Simulation summary

When the Mg3Y3IrZn2 (10-10) surface (space group P-62m, No. 189) (film 12.3 angstroms in thickness) is calculated with optB88-vdW, the WF is 3.17 eV. When the VPt8 (110) surface (space group I4/mmm, No. 139) (film 5.9 angstroms in thickness) is calculated with HSE06, the WF is 5.49 eV. When the Sc3AuAl2 (110) surface (space group P4/mmm, No. 123) (film 7.2 angstroms in thickness) is calculated with r2SCAN+SOC, the WF is 3.98 eV. When the Th2Pd2In (100) surface (space group P4/mbm, No. 127) (film 15.6 angstroms in thickness) is calculated with HSE03, the WF is 3.19 eV. We ran HISS on the (10-10) face of heterogenite (HCoO2) (space group R-3m, No. 166) (film 8.2 angstroms in thickness) (remark: doubtful) and found that its WF is 6.78 eV. We ran r²SCAN on the Zr2MoCu (110) surface (space group P4/mmm, No. 123) (film 9.4 angstroms in thickness) and found that its WF is 4.21 eV. When the (110) surface of Hf4CN (space group I41md) (5.3 Å film) is calculated with vdW-DF2, the WF is 3.91 eV. We ran PBEsol on a neutral fluorine-site vacancy (VF) (next to 1 Ni) in a sheet of NiBi2F8 (supercell size: 33 atoms) (remark: doubtful) and found that its WF is 5.36 eV. We ran HSE12s on the NbInS2 (11-20) surface (space group P-6m2, No. 187) (film 9.8 angstroms in thickness) and found that its WF is 4.33 eV. When the MgZr3Ti2 (110) surface (space group P4/mmm, No. 123) (film 4.3 angstroms in thickness) is calculated with r²SCAN, the WF is 3.67 eV. When the (001) surface of VPd (space group P4/nmm) (5.9 Å film) is calculated with PBEsol, the WF is 4.97 eV. When the LaPdGa2Si (100) surface (space group Imm2, No. 44) (film 8.4 angstroms in thickness) is calculated with v2-sregTM, the WF is 3.99 eV. When the (11-20) surface of MoCo3Si5 (space group P3m1) (5.7 Å film) is calculated with PBEsol, the WF is 4.81 eV. When a two-dimensional crystal of HfZr2Se3Te3 (space group Cm, No. 8) (number of layers: 2) is calculated with optB86b-vdW, the WF is 5.10 eV. When the Ti3Ga (111) surface (space group Pm-3m, No. 221) (film 6.9 angstroms in thickness) is calculated with SG4, the WF is 4.15 eV. We ran TM on a sheet of In2Sb2Se3Te3 (space group P1) (1 layer) (remark: doubtful) and found that its WF is 5.30 eV.